According to hybrid DFT (HSE06), neutral H in an interstitial position (H(i)) in La8SiGe5 [No. 82] (vs. pure elements, 28 atoms/cell) (remark: doubtful: it includes the strain energy of another functional's geometry) has an energy of formation of -0.05 eV.

At the DFT (r2SCAN) level, a neutral He interstitial in EuCd11 [I41/amd] (24-atom cell, Cd-rich) (remark: doubtful: it includes the strain energy of another functional's geometry) shows an energy of formation of 1.36 eV.